Relaxed structures from a DFT study of Al on Zn's site next to P on Te's site in ZnTe (F-43m)

They can include metastable forms, forms that only their symmetry keeps from distorting, and reference structures, such as a clean host or a free molecule. Many lattices were held, and may come from another functional. Learned potentials proposed many of the starting structures, and made any amorphous part.

A supercell with the defect (1 Al, 1 P, 31 Te and 31 Zn atoms), relaxed in r2SCAN:
64
Lattice="0 0 12.2279 0 12.2279 0 -12.2279 0 0" pbc="T T T"
Zn -6.094 0.024 0.015
Zn -0.005 0.023 0
Zn -9.173 3.034 0.039
Zn -6.091 6.11 0.004
Zn -3.084 9.168 0.038
Zn -2.874 3.239 0.154
Al -0.15 5.958 0.156
Te -4.537 1.574 1.511
Te -7.632 4.578 1.535
P -1.507 4.604 1.509
Te -10.739 7.598 1.524
Te -7.645 10.692 1.532
Te -1.531 10.705 1.532
Te -10.737 1.553 1.552
Te -4.555 7.599 1.557
Zn -0.156 3.24 2.874
Zn -2.874 5.96 2.875
Zn -9.189 0.016 3.05
Zn -3.067 0.029 3.06
Zn -6.087 3.051 3.063
Zn -9.173 6.075 3.08
Zn -6.101 9.156 3.052
Zn -0.044 9.171 3.079
Te -1.511 1.575 4.539
Te -4.537 4.603 4.539
Te -7.641 1.529 4.585
Te -10.737 4.562 4.561
Te -7.646 7.635 4.584
Te -1.55 7.602 4.561
Te -10.705 10.692 4.582
Te -4.583 10.698 4.584
Zn -6.115 0.004 6.11
Zn -0.019 0.026 6.088
Zn -9.189 3.064 6.098
Zn -3.067 3.054 6.085
Zn -6.093 6.099 6.09
Zn -0.005 6.114 6.091
Zn -9.175 9.173 6.11
Zn -3.058 9.157 6.097
Te -10.705 1.532 7.65
Te -4.583 1.529 7.643
Te -1.531 4.582 7.637
Te -10.706 7.634 7.641
Te -7.643 10.697 7.645
Te -1.531 10.695 7.647
Te -7.645 4.582 7.65
Te -4.579 7.634 7.651
Zn -9.175 0.003 9.169
Zn -3.058 0.017 9.185
Zn -0.044 3.035 9.171
Zn -6.101 3.062 9.186
Zn -9.175 6.135 9.172
Zn -3.084 6.076 9.174
Zn -12.215 9.171 9.171
Zn -6.116 9.172 9.17
Te -7.647 1.53 10.707
Te -1.55 1.553 10.739
Te -10.739 4.59 10.744
Te -4.555 4.557 10.743
Te -7.634 7.631 10.711
Te -1.515 7.596 10.746
Te -10.706 10.701 10.708
Te -4.579 10.691 10.708
Zn -9.175 9.17 12.206

A supercell with the defect (1 Al, 1 P, 31 Te and 31 Zn atoms), relaxed in HSE06:
64
Lattice="0 0 12.2279 0 12.2279 0 -12.2279 0 0" pbc="T T T"
Zn -6.092 0.025 0.016
Zn -0.005 0.022 0.001
Zn -9.177 3.036 0.038
Zn -6.091 6.109 0.005
Zn -3.081 9.164 0.038
Zn -2.875 3.239 0.146
Al -0.153 5.957 0.157
Te -4.536 1.576 1.508
Te -7.634 4.579 1.535
P -1.504 4.609 1.505
Te -10.746 7.591 1.515
Te -7.646 10.691 1.531
Te -1.531 10.704 1.532
Te -10.737 1.552 1.552
Te -4.557 7.601 1.558
Zn -0.149 3.238 2.876
Zn -2.875 5.967 2.875
Zn -9.188 0.015 3.051
Zn -3.066 0.029 3.06
Zn -6.086 3.052 3.062
Zn -9.177 6.076 3.078
Zn -6.102 9.156 3.052
Zn -0.042 9.168 3.078
Te -1.509 1.577 4.537
Te -4.536 4.606 4.538
Te -7.641 1.53 4.584
Te -10.737 4.562 4.562
Te -7.648 7.634 4.582
Te -1.55 7.603 4.562
Te -10.706 10.692 4.581
Te -4.583 10.699 4.584
Zn -6.116 0.003 6.11
Zn -0.02 0.026 6.087
Zn -9.188 3.063 6.099
Zn -3.066 3.054 6.085
Zn -6.092 6.098 6.089
Zn -0.005 6.112 6.092
Zn -9.174 9.173 6.11
Zn -3.057 9.157 6.098
Te -10.706 1.533 7.65
Te -4.583 1.53 7.643
Te -1.531 4.582 7.638
Te -10.706 7.634 7.64
Te -7.643 10.697 7.645
Te -1.53 10.694 7.648
Te -7.646 4.583 7.651
Te -4.578 7.634 7.651
Zn -9.174 0.004 9.169
Zn -3.057 0.016 9.185
Zn -0.042 3.036 9.174
Zn -6.102 3.062 9.185
Zn -9.177 6.135 9.175
Zn -3.081 6.075 9.178
Zn -12.213 9.169 9.173
Zn -6.114 9.172 9.17
Te -7.648 1.532 10.708
Te -1.55 1.552 10.739
Te -4.557 4.556 10.741
Te -7.634 7.631 10.711
Te -10.706 10.701 10.707
Te -4.578 10.691 10.708
Te -10.746 4.598 10.751
Te -1.508 7.591 10.751
Zn -9.177 9.167 12.207

A supercell with the defect (1 Al, 1 P, 31 Te and 31 Zn atoms), relaxed in PBEsol:
64
Lattice="0 0 12.2279 0 12.2279 0 -12.2279 0 0" pbc="T T T"
Zn -6.093 0.024 0.016
Zn -0.006 0.022 0
Zn -9.173 3.033 0.038
Zn -6.09 6.109 0.005
Zn -3.084 9.167 0.038
Zn -2.878 3.235 0.149
Al -0.154 5.956 0.158
Te -4.536 1.574 1.511
Te -7.631 4.577 1.537
P -1.519 4.594 1.52
Te -10.731 7.604 1.53
Te -7.643 10.692 1.533
Te -1.532 10.705 1.532
Te -10.738 1.553 1.551
Te -4.554 7.598 1.559
Zn -0.152 3.234 2.88
Zn -2.878 5.965 2.878
Zn -9.189 0.016 3.049
Zn -3.068 0.028 3.06
Zn -6.087 3.051 3.063
Zn -9.173 6.076 3.08
Zn -6.102 9.156 3.052
Zn -0.043 9.171 3.079
Te -1.513 1.575 4.539
Te -4.536 4.603 4.539
Te -7.642 1.529 4.585
Te -10.738 4.563 4.561
Te -7.645 7.634 4.585
Te -1.55 7.602 4.561
Te -10.705 10.694 4.582
Te -4.583 10.699 4.584
Zn -6.117 0.004 6.11
Zn -0.022 0.027 6.087
Zn -9.189 3.065 6.098
Zn -3.067 3.054 6.086
Zn -6.093 6.098 6.09
Zn -0.006 6.114 6.092
Zn -9.175 9.174 6.109
Zn -3.058 9.157 6.096
Te -10.705 1.532 7.647
Te -4.583 1.529 7.643
Te -7.643 4.581 7.65
Te -1.532 4.581 7.637
Te -10.705 7.635 7.639
Te -4.579 7.633 7.65
Te -7.643 10.697 7.645
Te -1.532 10.696 7.646
Zn -9.175 0.005 9.168
Zn -3.059 0.018 9.185
Zn -0.043 3.035 9.17
Zn -6.102 3.062 9.186
Zn -9.173 6.137 9.171
Zn -3.084 6.076 9.175
Zn -12.212 9.175 9.167
Zn -6.115 9.172 9.169
Te -7.645 1.529 10.708
Te -1.55 1.553 10.74
Te -10.731 4.584 10.738
Te -4.554 4.555 10.744
Te -7.631 7.63 10.712
Te -1.519 7.604 10.738
Te -10.705 10.703 10.707
Te -4.579 10.692 10.708
Zn -9.173 9.171 12.205

A supercell with the defect (1 Al, 1 P, 31 Te and 31 Zn atoms), relaxed in RPBE:
64
Lattice="0 0 12.2279 0 12.2279 0 -12.2279 0 0" pbc="T T T"
Zn -6.092 0.026 0.016
Zn -0.004 0.023 0
Zn -9.178 3.036 0.039
Zn -6.088 6.109 0.005
Zn -3.082 9.162 0.039
Zn -2.871 3.243 0.15
Al -0.149 5.958 0.156
Te -4.532 1.579 1.504
Te -7.631 4.578 1.535
P -1.504 4.607 1.507
Te -10.742 7.595 1.519
Te -7.645 10.691 1.531
Te -1.531 10.706 1.531
Te -10.739 1.553 1.557
Te -4.554 7.597 1.565
Zn -0.153 3.241 2.873
Zn -2.87 5.964 2.871
Zn -9.188 0.014 3.05
Zn -3.068 0.03 3.059
Zn -6.085 3.051 3.063
Zn -9.178 6.075 3.078
Zn -6.104 9.157 3.052
Zn -0.045 9.167 3.077
Te -1.507 1.579 4.535
Te -4.532 4.61 4.535
Te -7.641 1.53 4.584
Te -10.739 4.557 4.561
Te -7.648 7.634 4.584
Te -1.555 7.601 4.561
Te -10.706 10.691 4.581
Te -4.583 10.7 4.584
Zn -6.116 0.004 6.11
Zn -0.022 0.028 6.086
Zn -9.188 3.064 6.1
Zn -3.067 3.055 6.084
Zn -6.092 6.098 6.088
Zn -0.004 6.114 6.091
Zn -9.176 9.174 6.11
Zn -3.059 9.158 6.099
Te -4.583 1.53 7.642
Te -1.531 4.583 7.636
Te -10.706 7.634 7.64
Te -7.643 10.697 7.645
Te -1.53 10.695 7.647
Te -10.706 1.533 7.65
Te -7.645 4.583 7.651
Te -4.578 7.633 7.653
Zn -9.176 0.004 9.168
Zn -3.059 0.015 9.184
Zn -0.045 3.037 9.175
Zn -6.104 3.062 9.185
Zn -9.177 6.135 9.176
Zn -3.082 6.074 9.18
Zn -12.216 9.169 9.173
Zn -6.116 9.172 9.17
Te -7.648 1.53 10.708
Te -1.555 1.553 10.741
Te -4.554 4.549 10.745
Te -10.742 4.595 10.747
Te -7.632 7.629 10.713
Te -1.508 7.592 10.75
Te -10.706 10.702 10.708
Te -4.578 10.689 10.709
Zn -9.177 9.166 12.207
